DFT results

The (110) surface of L10 AuCu (P4/mmm) (4.0 Å film) was studied in PBEsol, where its density of states within about 0.2 eV of the Fermi energy equals 0.301 states/eV per atom.

A 2D slab of monoclinic Mo₂S₆Zr (#8) (1 layer) was studied in PBE+D3(BJ), where its density of states within about 0.2 eV of the Fermi energy equals 0.572 states/eV per atom.

Within vdW-DF-C09, the (0001) trigonal Cu₂P₂Zr surface (#164) (18.2 Å film) is found to have a density of states within about 0.2 eV of the Fermi energy of 0.163 states/eV per atom.

the (112̄0) rhombohedral CdGe₂Li₂Sn surface (#160) (8.9 Å film) was studied in PBEsol, where its density of states within about 0.2 eV of the Fermi energy equals 0.216 states/eV per atom.

Within PBEsol, the (311) fcc Al surface (10.9 Å film) is found to have a density of states within about 0.2 eV of the Fermi energy of 0.441 states/eV per atom.

Within PBE, the (010) orthorhombic CoFe surface (#67) (6.0 Å film) is found to have a density of states within about 0.2 eV of the Fermi energy of 1.002 states/eV per atom, a spin polarization ratio near the Fermi energy of -69.03 % and a largest on-site spin moment of 2.737 μB.

Within PBEsol, the (101) surface of Zr2Ir (I4/mcm) (4.3 Å film) is found to have a density of states within about 0.2 eV of the Fermi energy of 1.197 states/eV per atom.

Within PBE, the (112̄0) trigonal AuCuSn₂ surface (#164) (4.3 Å film) is found to have a density of states within about 0.2 eV of the Fermi energy of 0.511 states/eV per atom.

The (001) surface of CuS (Cmcm) (13.2 Å film) was studied in LDA, where its density of states within about 0.2 eV of the Fermi energy equals 0.203 states/eV per atom.

the (100) orthorhombic FeNi₃ surface (#59) (4.0 Å film) was studied in PBE, where its density of states within about 0.2 eV of the Fermi energy equals 1.227 states/eV per atom, its spin polarization ratio near the Fermi energy equals -70.52 % and its largest on-site spin moment equals 2.989 μB.

Within PBE, orthorhombic CoGeNiSi (#25) is found to have a density of states within about 0.2 eV of the Fermi energy of 0.516 states/eV per atom and an average vF of 3.177 10⁵ m/s.

Within LDA, the (010) orthorhombic Ge₂Si₂TaW surface (#38) (9.3 Å film) is found to have a density of states within about 0.2 eV of the Fermi energy of 0.573 states/eV per atom.

Within r2SCAN, orthorhombic Cu₃Sn (#59) is found to have a density of states within about 0.2 eV of the Fermi energy of 0.262 states/eV per atom.

Within PBEsol, the (100) tetragonal Ge₂Rh₂Y surface (#139) (4.1 Å film) is found to have a density of states within about 0.2 eV of the Fermi energy of 0.783 states/eV per atom.

Within PBE, the (10-10) surface of NbCu (P63/mmc) (10.3 Å film) is found to have a density of states within about 0.2 eV of the Fermi energy of 0.773 states/eV per atom.

Within PBE, the (110) orthorhombic In₄Ni surface (#68) (8.2 Å film) (remark: doubtful) is found to have a density of states within about 0.2 eV of the Fermi energy of 0.523 states/eV per atom.

Within PBEsol, the (112̄0) rhombohedral AuCu₃ surface (#166) (6.7 Å film) (remark: doubtful: the k-mesh, or the interpolation on it, may be too coarse) is found to have a density of states within about 0.2 eV of the Fermi energy of 0.291 states/eV per atom.

Within PBE, a thin (100)-oriented layer of Sn (about 9 Å thick) is found to have a density of states within about 0.2 eV of the Fermi energy of 0.485 states/eV per atom.

the (0001) trigonal Al₃Cu₂ surface (#164) (15.0 Å film) was studied in PW91 (remark: doubtful), where its density of states within about 0.2 eV of the Fermi energy equals 0.297 states/eV per atom.

Within LDA, the (100) orthorhombic SiTi surface (#65) (5.4 Å film) (remark: doubtful) is found to have a density of states within about 0.2 eV of the Fermi energy of 0.918 states/eV per atom.

the (112̄0) rhombohedral Ge₂SbV surface (#160) (5.4 Å film) was studied in PBEsol, where its density of states within about 0.2 eV of the Fermi energy equals 0.496 states/eV per atom.

Within r2SCAN, the (100) surface of TiNbO4 (Cmmm) (13.2 Å film) is found to have a density of states within about 0.2 eV of the Fermi energy of 0.448 states/eV per atom.

Within revPBE, a thin (100)-oriented layer of F₄FeMg (about 10 Å thick ({110} on the underlying tetragonal axes), with Br for the outermost F) is found to have a density of states within about 0.2 eV of the Fermi energy of 0.558 states/eV per atom, a spin polarization ratio near the Fermi energy of -88.15 % and a largest on-site spin moment of 3.620 μB.

The (11-20) surface of TaWMoP3 (P3m1) (9.7 Å film) was studied in r2SCAN, where its density of states within about 0.2 eV of the Fermi energy equals 0.611 states/eV per atom.